DFT results

With PBEsol at r2SCAN's lattice, we obtain for interstitial H in bixbyite In2O3 [Ia-3] (charge +1, C1 symmetry) a bond length H-O (at the defect) of 1.012 Å and a distance H···O (to the nearest acceptor that the defect's H faces) of 1.71 Å. Calculations on the Zn-H pair (Zn_Al–H_i) in alpha-aluminum(III) oxide [R-3c] (defect charge 0, C1 point symmetry) with DFT-r2SCAN yield a bond length H-O (at the defect) of 0.991 Å, a distance H···O (to the nearest acceptor that the defect's H faces) of 1.746 Å and a net spin moment of 0 μB.